compound; symmetry; system; theory; remark; result; lab value
tetragonal Zn2PBr; #115; -; TASK; -; calculated lowest direct bandgap 3.409 eV; -
rhombohedral BiCrO3; #167; -; PBEsol+SOC; "not the ground state; doubtful: the gap is so narrow that the bands may be inverted"; direction-averaged hole mass m_h (harmonic mean) 2.236 m_0; -
rutile-type IrO2; -; -2.4% biaxial strain in the (110) plane; PBEsol; -; resistivity ρ at 300 K 8.0 micro-ohm cm; unstrained IrO2 (rutile, P42/mnm): resistivity = 49 μΩ cm (300 K)
AsGa3N4; R3m; -; LDA; -; DOS within ~0.2 eV of E_F 0.476 states/eV per atom; -